{"compound": "amorphous In-Ga-Zn-O (In:Ga:Zn = 1:3:6)", "system": "O atom (bonded to 1 In and 2 Ga; 3.82 Å from the defect) at an O vacancy holding one H (charge +1; as H on metal; the missing O was bonded to 1 Ga and 3 Zn; nearest metals Zn at 1.6 Å, Ga at 2.3 Å, Zn at 2.5 Å, Ga at 3.0 Å and Zn at 3.2 Å)", "method": "HSE06 on r2SCAN geometries", "remark": "such values missed their lab check; a learned potential made the glass", "quadrupole coupling C_Q of ¹⁷O [MHz]": 5.14}
{"compound": "amorphous In-Ga-Zn-O (In:Ga:Zn = 5:1:6)", "system": "O atom (bonded to 1 In, 1 Ga and 2 Zn; 3.01 Å from the defect) at an O vacancy holding one H (charge -1; as H on metal; the missing O was bonded to 4 Zn; nearest metals Zn at 1.8 Å, Zn at 1.9 Å, Zn at 2.1 Å, Zn at 2.1 Å and Ga at 3.5 Å)", "method": "r²SCAN", "remark": "such values missed their lab check; a learned potential made the glass; it may ionize in a larger cell; metals trap two of the electrons, and in HSE06 such forms are almost never as stable as charge +1", "quadrupole coupling C_Q of ¹⁷O [MHz]": 1.87, "field-gradient asymmetry η": 0.82}
{"compound": "amorphous In-Ga-Zn-O (In:Ga:Zn = 3:1:1)", "system": "O atom (bonded to 2 In and 2 Zn; 3.91 Å from the defect) at an O vacancy with one H 2.9 Å away (charge -1; as H on metal; the missing O was bonded to 2 In, 1 Ga and 1 Zn; the metals nearest to the vacant site are In at 1.4 Å, Ga at 1.7 Å, In at 2.5 Å, Zn at 2.5 Å and In at 3.6 Å)", "method": "LAK on r2SCAN geometries", "remark": "such values missed their lab check; a learned potential made the glass; metals trap two of the electrons, and in HSE06 such forms are almost never as stable as charge +1", "quadrupole coupling C_Q of ¹⁷O [MHz]": 1.15}
{"compound": "amorphous In-Ga-Zn-O (In:Ga:Zn = 2:1:1)", "system": "O atom (bonded to 3 In and 1 Ga; 3.69 Å from the defect) at interstitial H (charge +1; as a hydroxyl; nearest metals Zn at 2.5 Å, In at 2.5 Å, Ga at 2.7 Å, In at 2.7 Å and In at 2.9 Å)", "method": "HSE06 on r2SCAN geometries", "remark": "such values missed their lab check; a learned potential made the glass; includes a lasting rearrangement of the glass", "quadrupole coupling C_Q of ¹⁷O [MHz]": 2.14}